Calculated properties

crystal	symmetry	system	theory	result
Pd4Te	P-421c	(001) surface, 11.5 Å film	PBEsol	surface energy 1.3 J/m2
ordered Hg0.8Zn0.2S(100)	I-4m2, tetragonal	6.1 Å thick film	PBEsol	ionization energy 5.5 eV